According to HSE06, ZrO2:(Sc,Mo) in the polar Pca2₁ phase, on 6.25% and 3.12% of cation sites respectively (zero external stress, one Zr29Sc2MoO64 SQS supercell, one domain, index 1 for the long axis and 3 for the polar axis, pointing along P relative to fluorite) (remark: not checked against measurements) has an e33 of -1.64 C m⁻², an e31 of -2.54 C m⁻², an e32 of -2.01 C m⁻², an e15 of -0.42 C m⁻² and an e24 of 0.50 C m⁻².

According to r2SCAN+rVV10, AlN (wurtzite), B content 4.17% and Lu content 4.17% of cation sites (zero stress, one Al44B2Lu2N48 special quasirandom structure (SQS), single-domain) (remark: not checked against measurements) has an e33 of 1.52 C m⁻², an e31 of -0.57 C m⁻², an e15 of -0.29 C m⁻² and an e31,f of -1.05 C m⁻².